Calculated properties

Q: What does r²SCAN give for an H atom (neighbours Zn at 1.81 Å (which has 3 O), In at 1.97 Å (4 O); nearest O at 2.79 and 2.97 Å) at an O vacancy holding one H (charge +1; as H on metal; the missing O was bonded to 1 In, 1 Ga and 1 Zn; nearest metals Zn at 1.9 Å, In at 2.2 Å, Zn at 2.7 Å, Ga at 2.9 Å and In at 3.2 Å) in a-InGaZnO4 (low density, 5.24 g/cc) (remark: such values missed their lab check, which had only other elements; a learned potential made the glass)?
A: The quadrupole coupling C_Q of ²H is 0.053 MHz and the field-gradient asymmetry η is 0.08.

Task: estimate the PBEsol (partly with r²SCAN force constants) + T-matrix and Boltzmann transport result for interstitial Al in diamond cubic Si (Fd-3m) (charge +1, no free-carrier scattering) (remark: the same calculation in r2SCAN missed its lab check on dopants that give free carriers; from a small supercell, whose images affect the defect strongly).
Answer: threshold defect concentration (lowering the lattice thermal conductivity at 300 K by 10%) 1.5e+19 cm⁻³ and threshold defect concentration (lowering the lattice thermal conductivity at 300 K by 50%) 3e+20 cm⁻³